When a nanosheet of Bi2PoSe2 in R3m, rhombohedral (1 layer thick) is calculated with HISS, the theoretical band gap is 1.38 eV.

When a Hf-for-Ca substitution (site 1 of 3) in Ca6Si2O in P2_1/c, monoclinic (1 of 24 replaced) is calculated with HSE, the substitution energy is 1.78 eV.

When Cs2Cd2SPo2 in C2/m, monoclinic is calculated with HSE, the theoretical band gap is 1.71 eV.

When the (100) surface of Ti3MoGa2 in Cmmm (4.3 Å film) is calculated with GGA-PBEsol, the density of states within about 0.2 eV of the Fermi level is 1.315 states/eV per atom.

When a neutral N-on-P antisite (site 2 of 3) in Ga6NP3As2 in P1, triclinic (24-site supercell, all Δμ = 0 relative to the elemental phases) is calculated with HSE (remark: doubtful: it includes the strain energy of another functional's geometry), the formation energy is 1.60 eV.

We ran PET-OMat-S (machine-learned potential) on a Ti-for-W substitution (next to 12 V and 2 W) in V13W3 in Amm2, orthorhombic (1 of 6 replaced) and found that its substitution energy is 0.43 eV.

When Ba2AlSnAs in P2_1/m, monoclinic is calculated with GGA-PBEsol, the shear modulus (Hill average) is 15.05 GPa, the Young's modulus (Hill average) is 38.24 GPa, the Poisson's ratio (Hill average) is 0.270, the longitudinal speed of sound in a polycrystal is 3.188 km/s, the transverse speed of sound in a polycrystal is 1.790 km/s and the elastic Debye temperature is 181.3 K.

When the (110) surface of Ga3PAs2 in C2221 (15.9 Å film) is calculated with GGA-PBEsol, the surface energy is 1.05 J/m2.

When Ti2Pt3Pd3 in P6_3/mmc, hexagonal is calculated with HISS, the density of states within about 0.4 eV of the Fermi level is 0.175 states/eV per atom.

When the (010) facet of Ca2Fe2Ge2N in C2/m, monoclinic (5.9 Å thick film) is calculated with PBEsol+DMFT, the largest lasting moment of a d shell in the paramagnet is 1.825 μB and the largest instantaneous moment of a d shell is 2.342 μB.

We ran r²SCAN+SOC on the (110) facet of Au5Cu in P4/mmm, tetragonal (4.0 Å thick film) and found that its surface energy is 1.22 J/m2.

We ran DFT-LDA on Ta substituting for Zr (6-fold site) in Sc2Zr3C4 in C2/m (1 in 9) (remark: doubtful: it includes the strain energy of another functional's geometry) and found that its substitution energy is -0.22 eV.

When the (10-10) surface of YbNiAl in P-62m (11.4 Å film) is calculated with BEEF-vdW, the work function is 3.02 eV.

We ran r²SCAN on HfTi2Ru6Fe3C3 in C2/m, monoclinic and found that its formation energy is -0.20 eV/atom.

We ran r²SCAN on an I-for-Te substitution in a sheet of Ga2S2Te (1 of 12 replaced) and found that its lattice constant a is 3.667 Å, its height between the outermost atoms is 6.375 Å, its mean distance from the doped site to its 6 nearest neighbours is 3.047 Å and its change in area per atom is 0.306 %.

We ran GGA-PBEsol on Al2V2O7 in C2/c, monoclinic and found that its lowest optical phonon at the zone centre (negative if imaginary) is 67.34 cm⁻¹.